Computed values

Crystal  Symmetry  Theory  Magnetic moment [μB per atom]
Ag1 Li1 N2 S2 Ti2  Pmm2  r2SCANh  0.00